Calculated properties

HSE06 on r2SCAN geometries run on amorphous In-Ga-Zn oxide (In:Ga:Zn = 3:2:1), O atom (bonded to 3 In; 3.23 Å from the defect) at interstitial H (charge -1; as H on metal; nearest metals Ga at 1.7 Å, Ga at 1.9 Å, Ga at 2.8 Å, Ga at 2.9 Å and In at 3.3 Å) (remark: such values missed their lab check; a learned potential made the glass; usually not the lowest form at this charge) finished: NQCC C_Q for ¹⁷O = 4.94 MHz
harmonic transition-state theory on rev-vdW-DF2 run on reaction dmap* → CH3CHCH2N(CH3)CH3* + O* on Al-terminated Ni2Al3(10-11), dmap: 1-dimethylamino-2-propoxide (remark: this method missed its lab check on barriers) finished: log10 of the rate constant of the forward reaction in s⁻¹ at 200 °C = 1.2, log10 of the rate constant of the forward reaction in s⁻¹ at 300 °C = 3.4, log10 of the rate constant of the forward reaction in s⁻¹ at 400 °C = 4.9, lg(k_rev/s⁻¹) at 300 °C, site-normalised, unit coverages = -11.1
HSE06 ΔSCF on r2SCAN geometries run on amorphous In-Zn mixed oxide with a molar In-to-Zn ratio of 1:3, In atom (with a share of the trapped electrons; neighbours O at 2.09, 2.13, 2.16 and 2.63 Å; nearest metal Zn at 2.65 Å; 3.57 Å from the defect) at interstitial H (charge -1; as a hydroxyl; nearest metals Zn at 2.3 Å, Zn at 2.4 Å, Zn at 2.5 Å, Zn at 2.5 Å and Zn at 2.5 Å) (remark: not checked against measurements; a learned potential made the glass; it may ionize in a larger cell; metals trap two of the electrons, and in HSE06 such forms are almost never as stable as charge +1; without the cell's charged background, about 0.2 eV higher per unit of positive charge) finished: In 3d binding energy relative to the average for indium in the defect-free film = -1.14 eV
DFT (r2SCAN) run on Ga at the coincidence interface of Cu(111) with β-Si3N4(0001), one solute atom per 0.50 nm², matched at 9:1 surface cells, rotated by 0°, Si3N4 strained by -0.3% and -0.3% (remark: not checked against measurements; an idealized interface, with no sites tried inside the Si3N4) finished: lowest segregation energy, referenced to a substitutional site in bulk Cu (negative values favour segregation) = -0.15 eV